Computed values

## Cu5Co2 [Immm], (1 0 0) surface, 3.7 Å thick
LDA results
remark: doubtful
spin polarisation near the Fermi level: -72.45 %